Computed values

According to LDA, tin lead sulfide (Sn3PbS8) in R-3, No. 148 (remark: doubtful: it includes the strain energy of another functional's geometry) has a PbS2–SnS2 mixing energy (Pa-3 endmembers as reference) of -0.985 meV per atom.
According to PBEsol, SnPb3S8 in R-3 (remark: doubtful: the cell and its end members may not have kept one structure) has a PbS2–SnS2 mixing energy (Pa-3 endmembers as reference) of -0.788 meV per atom.
According to PBEsol, tin lead sulfide (SnPbS4) in P2_1/c, No. 14 (remark: doubtful: the cell and its end members may not have kept one structure) has a PbS2–SnS2 mixing energy (Pa-3 endmembers as reference) of -1.798 meV per atom.